DFT results

rev-vdW-DF2 gives the reaction TiCpCl3* → TiCpCl2* + Cl* on Al-terminated Al3Ti(110) precovered with 7.1 CH3 per nm² (slab cell with a surface area of 1.4 nm²) (remark: the layer has a lower arrangement that the search missed; the saddle has no imaginary mode on a rigid slab; the program warned about an electronic state; the search may have missed a lower arrangement of the layer; the layer is metastable) a transition-state Ti–Cl bond length for the bond being broken of 3.55 Å and a zero-point energy correction to the forward activation energy of -0.03 eV.